First-principles data

r2SCAN predicts that Ni2CuIn in P4/mmm has a density ρ of 9.478 g/cc, an avg. NN distance rNN of 2.606 angstrom, a lattice constant a of 3.825 angstrom, a lattice parameter c of 3.541 angstrom and an average distance from the Ni site to its 12 nearest neighbors of 2.639 angstrom.
HSE06 gives cubic Fe3In in #221 a mean atomic volume of 14.6 A^3/atom.
r2SCAN gives rocksaline MgMoN2 (+2% uniaxial deformation along [0001], cell otherwise fixed) a lowest optical phonon frequency at Γ (imaginary shown as negative) of 115.8 cm⁻¹, a direction-averaged optical dielectric constant of 11.07 and a polarization-averaged long-wavelength refractive index of 3.327.
PET-OMat-S (machine-learned potential) predicts that antiperovskite La3AlC has a mean atomic volume of 28.1 A^3/atom.